Calculated properties

Q: What does ωB97M-V/SMD//B3LYP-D4 give for the first transition state in the aqueous cleavage of the Al-N bond of Al(OH)2(H2O)-NHAl(OH)2(H2O) (a cluster model of AlN) by two HF (3 further explicit waters, etchant at 1 mol/L, its parts already together, a path on which the metal first binds the new group; at this point: Al-F forms and H transfer)?
A: The Al-N Wiberg bond order (bond to the leaving group) is 0.46, the intrinsic atomic orbital charge on the central Al is 1.53 e, the intrinsic atomic orbital charge on the leaving N is -1.06 e and the Al-F Wiberg bond order (forming bond) is 0.14.

Q: What does HSE06 on r2SCAN geometries give for the metal atom (of those within 4 Å) whose 1s level changes most at an O vacancy (charge +2) in amorphous InGaO_x (In/Ga = 3/1) (remark: such values missed their lab check; a learned potential made the glass; some sites include a lasting rearrangement of the glass)?
A: The size of the quadrupole coupling C_Q of ⁷¹Ga (mean over 4 sites where that is Ga) is 23.0 MHz, the size of the quadrupole coupling C_Q of ⁷¹Ga (lowest of 4 sites where that is Ga) is 10.8 MHz, the size of the quadrupole coupling C_Q of ⁷¹Ga (highest of 4 sites where that is Ga) is 31.6 MHz and the scatter (1σ) of the size of the quadrupole coupling C_Q of ⁷¹Ga (over 4 sites where that is Ga) is 9.7 MHz.

Task: estimate the scalar-relativistic LDA result for the cobalt–tellurium neutral-atom pair in isolation (ΔE = E_pair − ΣE_atom, lowest electronic state identified) (remark: not checked against measurements).
Answer: interaction energy (1.3 Å apart) 36.19 eV, interaction energy (1.4 Å apart) 21.70 eV, interaction energy (1.5 Å apart) 12.07 eV, interaction energy (1.6 Å apart) 5.805 eV, interaction energy (1.8 Å apart) -1.029 eV and interaction energy (2 Å apart) -3.617 eV

Q: What does harmonic transition-state theory on RPBE//rev-vdW-DF2 give for the reaction SiH4* + F* → SiH3* + HF* on Si-terminated Mo3Si(110)?
A: The log10 of the forward rate constant in s⁻¹ (200 °C, per site at unit coverages) is -3.6, the log10 of the forward rate constant in s⁻¹ (300 °C, per site at unit coverages) is -0.7, the log10 of the forward rate constant in s⁻¹ (400 °C, per site at unit coverages) is 1.4 and the log10 of the backward rate constant in s⁻¹ (300 °C, per site at unit coverages) is 8.0.